1. surface reaction Ru(CH₃CH(CH₂)CH₃)F₄(ads) → RuF₄(ads) + CH₃CH(CH₂)CH₃(ads) on RuAl(110) with mixed Al/Ru termination: optB88-vdW//rev-vdW-DF2 (remark: this method puts whole depositions too far uphill) reaction energy relative to isolated adsorbed species, without coadsorbate interactions -0.41 eV
2. β-Si₃N₄(0001) with surface group densities of 6.0 nm⁻² for OH and 6.0 nm⁻² for NH, etch step (*N)2SiF2 + HCl(g) → (*N)SiClF2 + *NH (HCl breaking the Si-N back bond; once the site has reacted with 1 HF; the site also has a dative bond to *NH2), cell area 1.50 nm²: RPBE//r²SCAN+rVV10 (remark: not checked against measurements; other bonds change too; the surface is metastable, as it has a lower form) ΔE_rxn (separated reactants → product, best site found) -1.22 eV
3. Ta(110) with 7.3 F per nm² on its terrace, etch step *TaF2 + *F → TaF3(g) (the Ta is an adatom, and takes F from the terrace), 1.23 nm² cell: r²SCAN+rVV10 (remark: not checked against measurements) reaction energy excluding product desorption 0.82 eV, ΔE_rxn with the product adsorbed in its lowest-energy form found 0.70 eV
4. elementary step N2H4* → NH2NH* + H* on C2H5-covered Ru(10-15) with 5.9 preadsorbed C2H5 per nm², cell cross-section 1.35 nm^2: rev-vdW-DF2 (remark: not checked against measurements; the layer rearranges into a lower form than its reference; the layer rearranges into a higher form than its reference, and a lower one may exist; the layer has a lower arrangement that the search missed; the search may have missed a lower arrangement of the layer) reaction energy relative to isolated adsorbed species, without coadsorbate interactions -0.64 eV